formula & symmetry & system & functional & remark & result \\
\hline
ordered Na0.5Li0.5NbSe2(10-10) surface & P-3m1, #164 & film 9.1 angstroms in thickness & DFT-PBEsol & - & work function 4.09 eV \\
Hf2WTiO8(100) surface & Imm2, #44 & film 10.0 angstroms in thickness & hybrid DFT (HSE06) & doubtful & electron affinity 4.17 eV \\
Mo2RhNi(110) surface & Pmmm, #47 & film 11.0 angstroms in thickness & DFT (r2SCAN) & - & surface energy 2.59 J/m² \\
BaIr2Ga9 & P6/mmm, #191 & substitutional Pt impurity at the Ir site (Pt_Ir), sublattice concentration 1/4 & hybrid DFT (HSE06) & - & density of states within about 0.4 eV of the Fermi level 0.123 states/eV per atom \\
ZrVS2Se2 & P2/m, #10 & two-dimensional structure, 1-layer & r2SCAN+D3(BJ) & - & formation energy -1.18 eV per atom \\
ZrTaC2(100) surface & P4/nmm, #129 & film 6.4 angstroms in thickness & DFT (r2SCAN) & doubtful & density of states within about 0.2 eV of the Fermi level 0.493 states/eV per atom \\
Hf2AlB6 & - & (10-10) film, about 9 Å thick ({11-20} on the underlying hexagonal axes), with Zr for the outermost Hf & HSEsol+SOC & - & work function 4.10 eV \\
As & P-3m1 & neutral As vacancy, 36-atom cell, from the pure elements & r2SCAN+D4 & - & formation energy 1.86 eV \\
ordered Ge1.5SnSi0.5N4 & Pm, #6 & substitutional Al impurity at the Sn site (Al_Sn) (site 1 of 2), sublattice concentration 1/4 & DFT-PBEsol & doubtful: the run may have ended in a false, metastable or unconverged electronic or spin state & net spin moment of the cell 0.111 μB; largest spin moment on one atom 0.126 μB \\
ordered AlP0.75As0.125Sb0.125 & Amm2, #38 & neutral interstitial Sb (Sb_i), 32-atom cell, μi = μi(pure element) & r2SCAN+SOC & doubtful: it includes the strain energy of another functional's geometry & formation energy 4.35 eV \\
Zr3IrCoNiAl3 & P3, #143 & neutral Ir-on-Zr antisite (Ir_Zr), 27-atom cell, μi = μi(pure element) & DFT (r2SCAN) & - & formation energy 1.52 eV \\
ZrAlMoN3 & I4mm & S substituting for N (next to 4 Al, 1 Mo and 1 Zr), 16.7% S & LAK & - & density of states within about 0.4 eV of the Fermi level 0.326 states/eV per atom \\
Cu2O3(110) surface & Fdd2, #43 & film 14.9 angstroms in thickness & hybrid DFT (HSE06) & - & calculated band gap 0.82 eV \\
WRuCu2Al6 & C2 & Au substituting for Cu (14-fold site), 1 in 6 & SevenNet-0 (machine-learned potential) & - & substitution energy -0.41 eV \\
LaYAg2(110) surface & Fm-3m, #225 & film 10.4 angstroms in thickness & DFT (r2SCAN) & - & work function 3.00 eV \\
BaSrPt & P3m1 & (11-20) surface, 4.4 Å film & HSE03 & doubtful: the gap is so narrow that the bands may be crossed or inverted & calculated band gap 0.06 eV \\